Computed values

| Crystal | System | Method | Remark | ΔE_ads relative to the clean surface (positive = weaker adsorption) [eV] |
|---|---|---|---|---|
| H₂ on Ru(10-15) with preadsorbed ethylbenzene (2.4 molecules/nm²) | 1.69 nm² cell, PhEt: ethylbenzene | RPBE//rev-vdW-DF2 | the same calculation in rev-vdW-DF2 missed its lab check on clean surfaces; an adsorbed state may be short-lived; it may split as it lands; the clean surface's cell may differ in width; it binds differently on the clean surface | 0.42 |
| Rh(CH2CHCHCH2)Cp adsorbed on Rh(211) precovered with 7.9 NH per nm² | slab area 1.78 × 10⁻¹⁴ cm² per cell | r2SCAN+rVV10//rev-vdW-DF2 | the same calculation in rev-vdW-DF2 missed its lab check on clean surfaces; the slab's lower magnetic state isn't used; it binds differently on the clean surface | 3.19 |
| MoHCp(CO)3 adsorbed on Mo(110) precovered with 11.4 O per nm² | 1.75 nm² cell | optB88-vdW//rev-vdW-DF2 | the same calculation in rev-vdW-DF2 missed its lab check on clean surfaces; a bond is so stretched that an adsorbate may be little more than its pieces; it may split as it lands; an adsorbed state may be short-lived; the layer has a lower arrangement that the search missed | 2.45 |